DFT results

DFT (PBEsol) run on BaAg₂Sn₂ [#139], geometry optimized at the r²SCAN level finished: mean Fermi velocity v_F = 8.70 ×10⁵ m/s
HSE06 on r2SCAN+rVV10 geometries run on polar orthorhombic (Pca21) ZrO2 with Mg on 3.12% of the cation sites and compensating vacancies on 1.56% of the O sites, clamped to the polar phase's (111) plane at +1% biaxial strain, in its own lowest orientation, one quasi-random Zr31MgO63 cell (remark: not checked against measurements) finished: calculated E_gap (counting any defect levels) = 5.14 eV
DFT (r2SCAN) run on rock-salt MgO, copper interstitial, at the energy minimum of the migration path (remark: not checked against measurements) finished: principal value of the isotropic elastic dipole tensor, P, for q = +1 and E_F = E_VBM (positive = expansive) = 21.6 eV
detailed balance with unit sticking on rev-vdW-DF2 run on TaH3Cp2 adsorbed on Si-terminated TaSi2(10-12) (remark: this method missed its lab check on binding energies) finished: log₁₀ of the desorption rate coefficient in s⁻¹ at 200 °C = 3.5, log₁₀ of the desorption rate coefficient in s⁻¹ at 300 °C = 6.0, log₁₀ of the desorption rate coefficient in s⁻¹ at 400 °C = 7.6